Simulation summary

compound & space group & system & method & remark & result & lab value \\
\hline
CdSnP$_2$ chalcopyrite & - & Re on the Sn site, 1 out of 10 & HSE & - & calculated largest eigenvalue gap in the neighborhood of the Fermi level 0.958 eV; calculated HOMO-LUMO energy gap ΔE$_{HL}$ 0.958 eV; net spin magnetic moment per cell 1 Bohr magnetons; largest atomic spin magnetic moment 0.506 Bohr magnetons & undoped CdSnP2 (chalcopyrite, I-42d): band gap = 1.17 eV (direct, lowest interband transition A) \\
K$_2$Li$_2$Te$_4$Zr & C222 & niobium atom occupying a zirconium lattice site (NbZr), substituted fraction x = 1/4 & r²SCAN & - & calculated largest eigenvalue gap in the neighborhood of the Fermi level 0.815 eV; calculated HOMO-LUMO energy gap ΔE$_{HL}$ 0.544 eV & - \\
Pd2SeS3 & P21 & neutral Pd vacancy (next to 2 S and 2 Se), 24-atom cell & HSE & - & calculated largest eigenvalue gap in the neighborhood of the Fermi level 0.675 eV; calculated HOMO-LUMO energy gap ΔE$_{HL}$ 0.000 eV & - \\
As$_5$Ga$_8$P$_3$ & P2 & neutral vacant phosphorus site (VP) (site 2 of 2), supercell of 32 atoms & HSE & - & calculated largest eigenvalue gap in the neighborhood of the Fermi level 0.307 eV; calculated HOMO-LUMO energy gap ΔE$_{HL}$ 0.000 eV & - \\
Mg3Pb12TeS11Se3 & Cm & - & TM & - & calculated largest eigenvalue gap in the neighborhood of the Fermi level 0.568 eV; calculated HOMO-LUMO energy gap ΔE$_{HL}$ 0.568 eV & - \\
HfO$_8$TiZr$_2$ & C2/m & fluorine atom occupying an oxygen lattice site (FO) (next to 1 Hf and 2 Zr), substituted fraction x = 1/24 & DD-PBE0 & - & calculated largest eigenvalue gap in the neighborhood of the Fermi level 2.703 eV; calculated HOMO-LUMO energy gap ΔE$_{HL}$ 1.722 eV; net spin magnetic moment per cell 1 Bohr magnetons; largest atomic spin magnetic moment 0.757 Bohr magnetons & - \\
2H-barium nickel trioxide & - & - & PBEsol+SOC & - & calculated largest eigenvalue gap in the neighborhood of the Fermi level 1.106 eV; calculated HOMO-LUMO energy gap ΔE$_{HL}$ 1.106 eV & - \\
Li2Cu2TeO6 & C2/m & neutral Xe interstitial, 33-atom cell & GGA-PBEsol & doubtful & calculated largest eigenvalue gap in the neighborhood of the Fermi level 0.670 eV & - \\
BiSbSeTe$_2$ & - & bromine atom occupying a tellurium lattice site (BrTe) (next to 3 Bi) in a sheet, 12.5% Br substitution & HSE12s & - & calculated largest eigenvalue gap in the neighborhood of the Fermi level 0.808 eV; calculated HOMO-LUMO energy gap ΔE$_{HL}$ 0.000 eV & - \\
AuBa$_2$ClO$_2$ & R$\bar{3}$m & - & r²SCAN & - & calculated largest eigenvalue gap in the neighborhood of the Fermi level 2.628 eV; calculated HOMO-LUMO energy gap ΔE$_{HL}$ 2.628 eV & - \\
As$_2$Sr$_4$Te & Fd$\bar{3}$m & - & GGA-PBEsol & - & calculated largest eigenvalue gap in the neighborhood of the Fermi level 1.163 eV; calculated HOMO-LUMO energy gap ΔE$_{HL}$ 1.163 eV & - \\
calcium monoaluminate (CaAl$_2$O$_4$) & P2$_1$/m & - & DD-PBE0 & - & calculated largest eigenvalue gap in the neighborhood of the Fermi level 8.403 eV; calculated HOMO-LUMO energy gap ΔE$_{HL}$ 8.403 eV & - \\